First-principles data

hexagonal Mg3PtPd2Ga3 (10-10) surface (P-62m, #189), t_film = 6.0 Å by r2SCAN meta-GGA (remark: doubtful: the k-mesh, or the interpolation on it, may be too coarse) -> WF 3.9 eV
hexagonal Ta2CoAl3 (10-10) surface (P63/mmc, #194), t_film = 4.4 Å by PBEsol+SOC -> density of states within about 0.2 eV of the Fermi energy 0.883 states/eV per atom, highest spin magnetic moment among all atomic sites 0.462 Bohr magnetons, largest single-atom μ_orb (magnitude) 0.068 Bohr magnetons
cubic Ti3AuH3 (Pm-3n, #223), Bi on the Ti site, 1 in every 12 substituted by r²SCAN+D3(BJ)-ATM -> substitution energy 3.1 eV
tetragonal Fr4TeO5 (I4, #79), Nb on the Te site, 1 in every 4 substituted by HSE06 hybrid DFT -> net spin magnetization integrated over the cell 1 Bohr magnetons
cubic LuCu6O8 (Fm-3m, #225), Ag on the Cu site, 8.33% Ag substitution by r2SCAN meta-GGA -> density of states within about 0.4 eV of the Fermi energy 0.428 states/eV per atom
RbClF (I4/mmm) by DFT (PBEsol) (remark: without LO-TO splitting) -> ω_max(Γ) 425 1/cm
tetragonal Cs4CrS4 (I-42m, #121) by HSE06 hybrid DFT -> highest spin magnetic moment among all atomic sites 2.205 Bohr magnetons
trigonal BaTaRhO6 (11-20) surface (P312, #149), t_film = 5.3 Å by DFT-LDA -> highest spin magnetic moment among all atomic sites 0.000 Bohr magnetons
monoclinic Sn2GeC (C2/m, #12) by r2SCAN meta-GGA -> enthalpy of formation 0.5 eV/atom
CrB (Cmcm), (100) surface, 8.7 Å film by DFT-LDA -> calculated band-gap energy 0.0 eV [measured: bulk CrB (orthorhombic, Bf type, Cmcm): band gap 0 eV (metallic, no gap)]
La2Rh3PdGa4 (C222), Ge substituting for Ga (site 1 of 3), 1 in 12 by DFT (PBEsol) -> substitution energy -0.1 eV
RbK2ReO4 (I-4) by r2SCAN meta-GGA -> G_Hill 15.41 GPa, Hill-averaged Young's modulus 40.26 GPa, elastic modulus C11 84.65 GPa, elastic modulus C12 29.98 GPa, elastic modulus C13 24.09 GPa, elastic modulus C33 30.98 GPa